DFT results

DFT-r2SCAN predicts that Ca4Au3As in I4/mmm has an average Ca Bader charge of 1.40 e, an average Au Bader charge of -1.32 e and an average As Bader charge of -1.65 e.
r2SCAN+rVV10 predicts that Ba2Zn2P3 in C2/m has an atomic volume of 24.2 Å3/atom.
DFT-r2SCAN gives RhSbSe in Pca2_1 a b-axis hole mass mh,b of 0.34 m_0, a hole mass along the a-axis of 0.45 m_0 and an effective hole mass along the crystallographic c axis of 0.59 m_0.
DFT-r2SCAN predicts that SrSeO4 in I4_1/a has a ∂Eg/∂p of 49.9 meV/GPa, a calculated ∂Eg/∂(ln V) of -3.81 eV, a calculated volume deformation potential of the minimum direct band gap of -3.52 eV and a bulk modulus of 76.4 GPa.
DFT-r2SCAN gives Ti4AgN2 in Cmcm a σ_abs/V for a small spherical nanoparticle in water at λ = 400–700 nm of 16 μm²/μm³ and a σ_abs/V for a small spherical nanoparticle in water at λ = 700–1350 nm of 5.0 μm²/μm³.
DFT-r2SCAN predicts that ZrNi6Zn5 in P2/m has an ε′(633 nm) of -1.2 and an imaginary relative permittivity (2nk) at 633 nm of 22.
r2SCAN+rVV10 gives Ag2CuPdBr6 in P1 an atomic volume of 25.7 Å3/atom.
GW (G₀W₀@r2SCAN) predicts that CaNb2O6 in Pbcn has a calculated band-gap energy of 5.79 eV.
DFT-r2SCAN gives YScN2 in P4/mmm a ΔE(VB1–VB2) of 0.00 eV.
r2SCAN+U gives CrWO4 in P21/c a spin splitting between the valence band edges of 1.57 eV and an energy separation between the spin-up and spin-down conduction band minima of 0.91 eV.
r2SCAN+rVV10 gives CsKAl2Cl8 in R-3 a valence-band hole effective mass within the ab plane of 11 m_0 and an effective hole mass along the crystallographic c axis of 7.4 m_0.
r2SCAN+rVV10 gives Tl2HfCl6 in Fm-3m a dNN(Hf–Cl) of 2.44 Å and a dNN(Tl–Cl) of 3.50 Å.
r2SCAN+rVV10 predicts that C14H21NO2S in P1 has a N 2p PDOS per atom integrated over occupied states of 3.9, a normalized first moment of the occupied N 2p projected density of states about the VBM of -4.39 eV, a S 3p PDOS per atom integrated over occupied states of 1.5 and a normalized first moment of the occupied S 3p projected density of states about the VBM of -6.90 eV.
r2SCAN+rVV10 gives C12H16B2Mg in P2_1/c a calculated smallest direct band-gap energy Eg,dir of 3.45 eV.
DFT-r2SCAN predicts that NbRhGe in F-43m has a shear modulus μ of 77.0 GPa, a modulus of elasticity in tension of 204 GPa, a Poisson's ratio of 0.32, a D_calc of 8.51 g/cm3, a bulk modulus of 190 GPa and a universal elastic anisotropy index of 0.32.
DFT-r2SCAN predicts that La3FeSn3 in C2/m has a shear modulus μ of 35.4 GPa, a modulus of elasticity in tension of 88.9 GPa, a Poisson's ratio of 0.26, a D_calc of 6.75 g/cm3, a bulk modulus of 60.3 GPa and a universal elastic anisotropy index of 0.29.
DFT-r2SCAN predicts that CsRe(H3PO4)(HPO4)2 in P-1 has a calculated smallest direct band-gap energy Eg,dir of 1.99 eV and a calculated Eg (with SOC) of 1.91 eV.
DFT-r2SCAN predicts that Ti2WSi6 in C222 has a color coordinate L* of 75, an a* (CIELAB colour) of -4, a yellowness (b*) of -1 and a C* of 4.
DFT-r2SCAN gives Ti2NiGe2 in C2/m (remark: metallic, and in good metals electrons carry most of the heat) a B/G of 2.08, a longitudinal wave velocity of 6.11 km/s, a transverse sound velocity of 3.31 km/s, a mean sound speed of 3.69 km/s, a ΘD of 448 K and a lower limit of lattice thermal conductivity of 1.2 W/mK.
DFT-r2SCAN predicts that Sr2CuHfS5 in Cmc2_1 has a Cu 3d PDOS per atom integrated over occupied states of 9.6, an occupied Cu 3d band center relative to the Fermi level of -2.39 eV, a Hf 5d PDOS per atom integrated over occupied states of 2.6, a S 3p PDOS per atom integrated over occupied states of 5.0 and an occupied S 3p band center relative to the Fermi level of -2.53 eV.
r2SCAN+rVV10 gives Ba3AuN in P2_1/m an unscreened free-carrier plasma energy ħω_p of 1.46 eV, a lowest unscreened intraband plasma energy over electric-field directions of 1.11 eV, a ħω of the lowest plasmon of 7.78 eV, a solar absorptivity of the opaque material of 61 %, a luminous transmittance of a 10 nm thick film of 52 % and a hyperbolic window width of 0.00 eV.
DFT-r2SCAN predicts that Y3InN2 in P6_3/mmc has an unscreened free-carrier plasma energy ħω_p of 3.90 eV, a lowest unscreened intraband plasma energy over electric-field directions of 1.15 eV, a ħω of the lowest plasmon of 12.71 eV, a LSPR quality factor −ε′/ε″ (λ = 633 nm) of 0.31, a solar absorptivity of the opaque material of 50 % and a luminous transmittance of a 10 nm thick film of 48 %.
DFT-r2SCAN gives Sr2Ag3Ga4Al in P-4m2 a reflectivity at 450 nm of 48 %, a reflectivity at 550 nm of 60 %, a reflectivity at 633 nm of 63 % and a reflectivity at 650 nm of 63 %.
r2SCAN+rVV10 gives SnGe4Te4Se in R3m an elastic constant C11 of 96.9 GPa, an elastic constant C12 of 20.6 GPa, an elastic constant C13 of 22.9 GPa, an elastic constant C33 of 40.5 GPa, an elastic constant C44 of 32.7 GPa and an elastic constant C14 of 20.2 GPa.